Calculated properties

With LAK ΔSCF on r²SCAN geometries, we obtain for a Ga atom (neighbours O at 1.83, 1.94, 1.98 and 2.20 Å; H at 1.55 Å; nearest metal Ga at 3.00 Å; 1.55 Å from the defect) at interstitial H (charge -1; as H on metal; nearest metals Ga at 1.5 Å, Ga at 2.4 Å, Ga at 2.6 Å, Ga at 3.0 Å and Ga at 3.1 Å) in Ga-Zn-O in the amorphous phase (Ga:Zn at. ratio 5:1) (remark: not checked against measurements; a learned potential made the glass; usually not the lowest form at this charge; without the cell's charged background, about 0.2 eV higher per unit of positive charge) a Ga 2p BE shift vs. mean Ga BE of the defect-free film of -0.76 eV.
Calculations on a Ga atom (with a share of the trapped electrons; neighbours O at 1.85, 1.93 and 2.03 Å; nearest metal Ga at 2.54 Å; 1.59 Å from the defect) at an O vacancy with one H 2.2 Å away (charge -1; as H on metal; the missing O was bonded to 2 Ga and 1 Zn; the metals nearest to the vacant site are Ga at 1.6 Å, Ga at 1.6 Å, Zn at 2.1 Å, Ga at 3.2 Å and Zn at 3.4 Å) in InGaZnO4 (amorphous, quench rate = 3 K/ps) with HSE06 ΔSCF on r²SCAN geometries (remark: not checked against measurements; a learned potential made the glass; metals trap two of the electrons, and in HSE06 such forms are almost never as stable as charge +1; without the cell's charged background, about 0.2 eV higher per unit of positive charge) yield a Ga 2p BE shift vs. mean Ga BE of the defect-free film of -0.20 eV.